According to HSE, the interstitial O2 molecule in InGaZnO4 (amorphous, low density, 4.75 g/cm³) (remark: a learned potential made the glass; not checked against measurements, and a related check on crystals missed) has a σ(U) over sites next to voids of 0.29 eV.